FeSi2 (Fmmm) was studied in v2-sregTM, where its electronic density of states near the Fermi level (within about 0.4 eV) equals 0.316 states/eV per atom and its maximum local spin moment equals 1.134 μB.

Within HSE12s, Mg3Hf3NiPd5 (Cmm2) is found to have an electronic density of states near the Fermi level (within about 0.4 eV) of 0.449 states/eV per atom.

Sr2Ir2InSi (P4mm) was studied in PBEsol, where its electronic density of states near the Fermi level (within about 0.4 eV) equals 0.465 states/eV per atom.

Within OFR2, Au₂AgTa₃ (C2/m) is found to have an electronic density of states near the Fermi level (within about 0.4 eV) of 0.771 states/eV per atom.

antiperovskite AlSc₃C (Pm3̄m) was studied in M06-SX (remark: doubtful: the average over energy may be far from the value at the Fermi level itself, and can even change the other way), where its electronic density of states near the Fermi level (within about 0.4 eV) equals 0.105 states/eV per atom.

Tl₂AlZn₃Y₃La₃ (Imm2) was studied in HSE06, where its electronic density of states near the Fermi level (within about 0.4 eV) equals 0.571 states/eV per atom.

InTl₂Mn₃Ti₆ (Cmmm) was studied in rSCAN, where its electronic density of states near the Fermi level (within about 0.4 eV) equals 0.580 states/eV per atom.

Al₂Ag₃La (P6/mmm) was studied in WC, where its electronic density of states near the Fermi level (within about 0.4 eV) equals 0.576 states/eV per atom.

Within r2SCAN, Ir₂Ta₂La (Fmmm) is found to have an electronic density of states near the Fermi level (within about 0.4 eV) of 0.579 states/eV per atom.

Sn₃Fe₆SiGe₂ (Immm) was studied in PBEsol, where its electronic density of states near the Fermi level (within about 0.4 eV) equals 0.769 states/eV per atom, its VRH shear modulus G equals 25.13 GPa, its VRH Young's modulus equals 72.09 GPa, its maximum zone-centre vibrational frequency of the computational cell equals 269.1 cm-1, its mixing enthalpy with respect to Fm3̄m Fe₂SnGe and Fm3̄m Fe₂SnSi equals 3.763 meV per atom and its Poisson's ratio νH in the Hill approximation equals 0.434.

AuPtRuV (Pmmm) was studied in PBEsol, where its electronic density of states near the Fermi level (within about 0.4 eV) equals 0.974 states/eV per atom, its near-EF spin polarization equals 39.52 %, its maximum zone-centre vibrational frequency of the computational cell equals 240.3 cm-1 and its maximum local spin moment equals 0.858 μB.

AlWBa₂O₆ (Fm3̄m) was studied in PBEsol, where its electronic density of states near the Fermi level (within about 0.4 eV) equals 0.437 states/eV per atom.

Within LDA, 4Hb-TaS₂ ((112̄0) biaxial strain, ε = -1.5%) is found to have an electronic density of states near the Fermi level (within about 0.4 eV) of 0.520 states/eV per atom.

AsO₂ (Im3̄m) was studied in r²SCAN+D3(BJ), where its electronic density of states near the Fermi level (within about 0.4 eV) equals 0.449 states/eV per atom.

o-MAX AlMo₂TiC₂ was studied in HSE06, where its electronic density of states near the Fermi level (within about 0.4 eV) equals 0.354 states/eV per atom.

Sc6CoNi3Zn2 (I4mm) (-0.8% biaxial strain in the (001) plane) was studied in HSE06, where its electronic density of states near the Fermi level (within about 0.4 eV) equals 0.487 states/eV per atom, its strain energy equals 1.427 meV per atom and its mean biaxial stress (tension positive) equals -1.624 GPa.